Computed values

formula & space group & system & method & remark & ³³S Fermi contact hyperfine coupling [MHz] & dipolar part T of the ³³S hyperfine tensor (A∥ = A_iso + 2T) [MHz] \\
\hline
aluminum nitride (AlN) & - & sulfur dopant on a nitrogen site adjacent to a sulfur dopant on a nitrogen site, charge -1, spin 1/2, about Cs symmetry, nucleus: S with 4 Al at 2.21 to 2.25 Å, part of the defect, 2.25 Å from the atom with the most spin & DD-PBE0 on HSE06 geometries & the isotropic part lacks core polarization & 0.33 & 0.03 \\
α-quartz SiO2 & P3221 & S on O's site next to Zr on Si's site, charge -1, spin 1/2, about C1 symmetry, nucleus: S with 1 Si at 2.02 Å and 1 Zr at 2.47 Å, part of the defect, 2.47 Å from the atom with the most spin & hybrid DFT (HSE06) & the isotropic part lacks core polarization & -3.51 & 4.78 \\